ZrIrCu(100) in Cmcm, orthorhombic, 6.3 Å thick film; DFT (LDA); work function φ 4.26 eV
BiAlO3, thin (001)-oriented layer, thickness ≈ 10 Å, indices referred to the ordered cell, Ga substituted for the outermost Bi; DFT-r2SCAN; EA 3.31 eV
ordered Mg0.125Cd0.875O in P3m1, trigonal, Au atom occupying a Cd lattice site (site 2 of 3), 1/21 substitution; r²SCAN+D4 (remark: doubtful: it includes the strain energy of another functional's geometry); substitution energy E_sub 3.46 eV
NpCuPO in P4/nmm, tetragonal, Lu atom occupying a Np lattice site, 1/8 substitution; DFT (LDA); density of states within about 0.4 eV of the Fermi energy 1.170 states/eV per atom; electron spin polarization in an energy window around EF 91.92 %; total spin magnetic moment of the cell 20.54 μB; highest spin moment of any atom 2.604 μB
MnNi2Al4 in R-3m, rhombohedral, neutral Ni vacancy, supercell size: 28 atoms, reference: pure elements; DFT (LDA) (remark: doubtful: it includes the strain energy of another functional's geometry); formation enthalpy 2.26 eV
Ni2PO5 in Fddd, orthorhombic; DFT-PBEsol; density of states within about 0.4 eV of the Fermi energy 0.272 states/eV per atom; highest spin moment of any atom 1.220 μB
As3Se2 in R-3m, rhombohedral, Pb atom occupying an As lattice site (3-fold site), 1/21 substitution; DFT (LDA); density of states within about 0.4 eV of the Fermi energy 0.299 states/eV per atom
HfTa5N6 in P-3m1, neutral N interstitial, 48-atom cell; DFT-r2SCAN; maximum displacement of a host atom from its unrelaxed position 0.648 Å
IrRuNi6Ge2Si6 in R3; SevenNet-l3i5 (machine-learned potential); Debye temperature ΘD from the average sound velocity 295.2 K
DyTi2InGa3 in Fmm2, orthorhombic; EV93; calculated band gap 0.00 eV
BaSn2F5I in Pmma, orthorhombic, neutral Ba vacancy, supercell size: 36 atoms, reference: pure elements; DFT-PBEsol; formation enthalpy 8.73 eV
Ba2MgF6(100) in I4/mmm, tetragonal, 8.0 Å thick film; HSE12s+SOC (remark: doubtful: it includes the strain energy of another functional's geometry); surface energy σ 0.46 J m⁻²